First-principles data

## orthorhombic BeCdSeTe (No. 25), +1.5% biaxial strain in the (100) plane, other dimensions held
DFT-PBEsol results
remark: without LO-TO splitting
maximum zone-center phonon frequency (no LO-TO splitting): 450 1/cm

## rhombohedral Ag6N2O6SeS (No. 146)
hybrid DFT (HSE06) results
maximum phonon frequency at Γ (simulation cell): 1050 1/cm
formation energy referenced to the R3c phases of Ag3NO3Se and Ag3NO3S: 2.487 meV atom⁻¹

## wolframite-type ScNbO4 (P2/c)
hybrid DFT (HSE06) results
cell volume per atom: 12 Å3/atom

## trigonal BaLa3Al8 (No. 156)
r²SCAN+SOC results
electronic density of states near the Fermi level (within about 0.4 eV): 0.574 states/eV per atom